Computed values

compound & system & functional & remark & result \\
\hline
amorphous Al2O3 with 7.2 OH per nm² & Ta atom (in C16H41N4Ta; bonded to 4 N, and to O of the surface) of reacted Ta(NtBu)(NEt2)3 (turned into C16H41N4Ta (with H2 from the slab, on O)), coverage 0.45 per nm² & PBEsol ΔSCF on r2SCAN+rVV10 geometries & not checked against measurements; one small patch, and a learned potential made the glass; the surface is metastable, as it has a lower form; other products may be lower; less sure for a transition metal in a compound & core-level Ta 4f7/2 binding-energy shift (relative to Ta bonded to 4 N in gaseous Ta(NtBu)(NEt2)3) 0.69 eV \\
θ-TaN(0001), with a full layer of NH in the places of the next N & Ta atom (in Cl3H2NTa; bonded to N and 3 Cl, and to N of the surface) of the adsorbed product of the step N-TaCl4* + NH2 → N-TaCl3(NH2)* + Cl (earlier: TaCl5 binds at N-H and loses Cl as HCl), surface coverage 1.12 nm⁻² & RPBE ΔSCF on r2SCAN+rVV10 geometries & not checked against measurements; an idealized termination; the slab is probably too thin, so it may be 0.4 eV off; the product may have lower forms; less sure for a transition metal in a compound & core-level Ta 4f7/2 binding-energy shift (relative to Ta bonded to 5 Cl in gaseous TaCl5, after adding the adsorbate-free surface's work function) -6.17 eV \\
pristine C54 TiSi2(001) & Ta atom (bonded to 5 N) of intact adsorbed Ta(NMe2)5, surface coverage 0.64 nm⁻² & RPBE ΔSCF on r2SCAN+rVV10 geometries & not checked against measurements; the thin slab distorts; the surface is metastable, as it has a lower form; at best metastable, as a reacted form is lower; a charge-transfer final state, so the main line may lie higher; less sure for a transition metal in a compound & core-level Ta 4f7/2 binding-energy shift (relative to Ta bonded to 5 N in gaseous Ta(NMe2)5, after adding the adsorbate-free surface's work function) -0.69 eV \\
F-terminated amorphous HfO2 (6.7 F nm⁻²) & Ta atom (bonded to 5 Cl, and to F of the surface) of intact adsorbed TaCl5, surface coverage 0.84 nm⁻² & r2SCAN ΔSCF on r2SCAN+rVV10 geometries & not checked against measurements; one small patch, and a learned potential made the glass; the surface is metastable, as it has a lower form; less sure, as electrons probably drifted into a level that the hole pulls down; less sure for a transition metal in a compound & core-level Ta 4f7/2 binding-energy shift (relative to Ta bonded to 5 Cl in gaseous TaCl5) -0.26 eV; final-state (screening) part of the Ta 4f7/2 shift (relative to Ta bonded to 5 Cl in gaseous TaCl5) -1.24 eV \\